Computed values

- MgAgP (space group F-43m), (110) face, 6.4 Å film: TASK valence band maximum below the vacuum level 4.03 eV
- Si2GeSn (space group R-3m), P substituting for Si (next to 1 Si and 3 Sn), 1 in 16: r2SCAN lattice parameter a 4.089 Å, unit-cell edge length c 40.13 Å, ⟨d⟩ from the doped site to its 4 NNs 2.518 Å, per-atom volume change ΔV/V0 -0.263 %
- Cu3In (space group I4/mmm): PBEsol formation energy 0.02 eV atom⁻¹
- Ru2NiCu (space group P4/mmm), (110) face, 3.6 Å film: r2SCAN+rVV10 (remark: doubtful) density of states within about 0.2 eV of the Fermi energy 1.437 states/eV per atom
- Nb2WMo (space group Fm-3m): BEEF-vdW (remark: doubtful: it includes the strain energy of another functional's geometry) formation energy -0.08 eV atom⁻¹
- Hf5Te4 (space group I4/m), Br-for-Te substitution, 1 in 12: MS-PBEl density of states within about 0.4 eV of the Fermi energy 0.535 states/eV per atom
- ordered Cs0.5Rb0.5ZnP (space group P-3m1), (11-20) face, 4.1 Å film: PBEsol computed minimum direct band gap 1.324 eV
- Pd6Al5 (space group Immm), (001) surface, 12.9 Å film: v2-sregTM density of states within about 0.2 eV of the Fermi energy 0.390 states/eV per atom